DFT results

* tetragonal Ca₂CrO₄ (I4/mmm, No. 139), sheared by +4.5% between the [110] and [001] axes: PBEsol magnetic moment 0.26 Bohr magnetons per atom